Computed values

At the r²SCAN level, Ba<sub>3</sub>O<sub>8</sub>Sb<sub>2</sub> (R-3m, No. 166) ((0001) plane strained biaxially by -2.4%) shows a lowest optical phonon at the zone centre (negative if imaginary) of -36.02 cm⁻¹. According to optB86b-vdW, Cd<sub>2</sub>Cl<sub>6</sub>Mn (P-31m, No. 162) has a largest spin moment on one atom of 4.434 μB. At the MACE-MPA-0 (machine-learned potential) level, hexagonal SrSiTeO6 (P-6c2, No. 188) shows a volume of 13 Å³ per atom. According to GGA-PBEsol, GeTe<sub>4</sub>Zn<sub>2</sub> (I-42m, No. 121) (-1.5% axial strain in the [100] direction) has an energy relative to the unstrained cell of 0.672 meV/atom and a uniaxial stress, positive in tension of -0.481 GPa.